{"formula": "4H-SiC", "sg": "P63mc", "case": "interstitial P, 4H polytype, charge +1, no free-carrier scattering, 1e20 defects/cm³", "xc": "PBEsol (partly with r²SCAN force constants) + T-matrix and Boltzmann transport", "remark": "the same calculation in r2SCAN missed its lab check on dopants that give free carriers; the defect's scattering is probably a little low; from a small supercell, whose images affect the defect strongly", "average rate of phonon scattering by defects at 2 THz [ns⁻¹]": 1.3, "average rate of phonon scattering by defects at 3 THz [ns⁻¹]": 11, "average rate of phonon scattering by defects at 4 THz [ns⁻¹]": 79, "average rate of phonon scattering by defects at 6 THz [ns⁻¹]": 240, "average rate of phonon scattering by defects at 8 THz [ns⁻¹]": 170, "average rate of phonon scattering by defects at 12 THz [ns⁻¹]": 130}
{"formula": "cubic diamond (C)", "case": "substitutional Li dopant, charge +1, 2 unpaired electrons, Li relaxed off the site, no free-carrier scattering, 1e20 defects/cm³", "xc": "HSE06 (partly with r²SCAN force constants) + T-matrix and Boltzmann transport", "remark": "the same calculation in r2SCAN missed its lab check on dopants that give free carriers; leaves out scattering by the defect's spin or reorientation; from a small supercell, whose images affect the defect strongly; rough, as a distortion around the defect is nearly unstable", "average rate of phonon scattering by defects at 4 THz [ns⁻¹]": 0.62, "average rate of phonon scattering by defects at 6 THz [ns⁻¹]": 11, "average rate of phonon scattering by defects at 8 THz [ns⁻¹]": 16, "average rate of phonon scattering by defects at 12 THz [ns⁻¹]": 250, "average rate of phonon scattering by defects at 16 THz [ns⁻¹]": 160, "average rate of phonon scattering by defects at 24 THz [ns⁻¹]": 110}
{"formula": "ZnInGaO4", "sg": "R3m", "case": "Cr substituting for Ga, ordered model, charge +1, 2 unpaired electrons, no free-carrier scattering, 1e20 defects/cm³", "xc": "PBEsol (partly with r²SCAN force constants) + T-matrix and Boltzmann transport", "remark": "the same calculation in r2SCAN missed its lab check on dopants that give free carriers; the defect's scattering is probably a little low; leaves out scattering by the defect's spin or reorientation; the real, disordered material conducts heat much less well", "average rate of phonon scattering by defects at 0.5 THz [ns⁻¹]": 0.0061, "average rate of phonon scattering by defects at 1 THz [ns⁻¹]": 0.077, "average rate of phonon scattering by defects at 1.5 THz [ns⁻¹]": 0.34, "average rate of phonon scattering by defects at 2 THz [ns⁻¹]": 1.4, "average rate of phonon scattering by defects at 3 THz [ns⁻¹]": 15, "average rate of phonon scattering by defects at 4 THz [ns⁻¹]": 13}
{"formula": "rocksalt MgO", "case": "Ge substituting for Mg, neutral, 1e20 defects/cm³", "xc": "HSE06 (partly with r²SCAN force constants) + T-matrix and Boltzmann transport", "remark": "the same calculation in r2SCAN missed its lab check", "average rate of phonon scattering by defects at 2 THz [ns⁻¹]": 0.61, "average rate of phonon scattering by defects at 3 THz [ns⁻¹]": 6.3, "average rate of phonon scattering by defects at 4 THz [ns⁻¹]": 150, "average rate of phonon scattering by defects at 6 THz [ns⁻¹]": 94, "average rate of phonon scattering by defects at 8 THz [ns⁻¹]": 99, "average rate of phonon scattering by defects at 12 THz [ns⁻¹]": 140}
{"formula": "β-Ga2O3", "sg": "C2/m", "case": "W on Ga's site, octahedral Ga site, charge +3, no free-carrier scattering, 1e20 defects/cm³", "xc": "HSE06 (partly with r²SCAN force constants) + T-matrix and Boltzmann transport", "remark": "the same calculation in r2SCAN missed its lab check on dopants that give free carriers; the defect's scattering is probably a little low; the change in the bonds probably reaches beyond the atoms calculated", "average rate of phonon scattering by defects at 1.5 THz [ns⁻¹]": 440, "average rate of phonon scattering by defects at 2 THz [ns⁻¹]": 180, "average rate of phonon scattering by defects at 3 THz [ns⁻¹]": 170, "average rate of phonon scattering by defects at 4 THz [ns⁻¹]": 140, "average rate of phonon scattering by defects at 6 THz [ns⁻¹]": 130}
{"formula": "wurtzite AlN", "sg": "P63mc", "case": "vacancy on Al's site, charge -3, no free-carrier scattering, 1e20 defects/cm³", "xc": "PBEsol (partly with r²SCAN force constants) + T-matrix and Boltzmann transport", "remark": "the same calculation in r2SCAN missed its lab check on dopants that give free carriers; the defect's scattering is probably a little low; a lower structure may have been missed; this charge state may not be the stable one; rough, as a distortion around the defect is nearly unstable", "average rate of phonon scattering by defects at 2 THz [ns⁻¹]": 3.1, "average rate of phonon scattering by defects at 3 THz [ns⁻¹]": 30, "average rate of phonon scattering by defects at 4 THz [ns⁻¹]": 27, "average rate of phonon scattering by defects at 6 THz [ns⁻¹]": 190, "average rate of phonon scattering by defects at 8 THz [ns⁻¹]": 180, "average rate of phonon scattering by defects at 12 THz [ns⁻¹]": 140}
{"formula": "α-Al2O3", "sg": "R-3c", "case": "W on Al's site, neutral, 3 unpaired electrons, 1e20 defects/cm³", "xc": "HSE06 (partly with r²SCAN force constants) + T-matrix and Boltzmann transport", "remark": "the same calculation in r2SCAN missed its lab check; leaves out scattering by the defect's spin or reorientation", "average rate of phonon scattering by defects at 2 THz [ns⁻¹]": 4.3, "average rate of phonon scattering by defects at 3 THz [ns⁻¹]": 47, "average rate of phonon scattering by defects at 4 THz [ns⁻¹]": 410, "average rate of phonon scattering by defects at 6 THz [ns⁻¹]": 150, "average rate of phonon scattering by defects at 8 THz [ns⁻¹]": 110, "average rate of phonon scattering by defects at 12 THz [ns⁻¹]": 130}
{"formula": "diamond cubic Si", "case": "substitutional Se dopant, charge +2, no free-carrier scattering, 1e20 defects/cm³", "xc": "PBEsol (partly with r²SCAN force constants) + T-matrix and Boltzmann transport", "remark": "the same calculation in r2SCAN missed its lab check on dopants that give free carriers; from a small supercell, whose images affect the defect strongly", "average rate of phonon scattering by defects at 1 THz [ns⁻¹]": 0.15, "average rate of phonon scattering by defects at 1.5 THz [ns⁻¹]": 0.98, "average rate of phonon scattering by defects at 2 THz [ns⁻¹]": 4.8, "average rate of phonon scattering by defects at 3 THz [ns⁻¹]": 120, "average rate of phonon scattering by defects at 4 THz [ns⁻¹]": 82, "average rate of phonon scattering by defects at 6 THz [ns⁻¹]": 60}